monoclinic MgPb4S5 (C2/m, No. 12), substitutional Au on the Pb site (site 1 of 2), 1 out of 12 by DFT (PBEsol) (remark: doubtful) => ΔE_sub 1.9 eV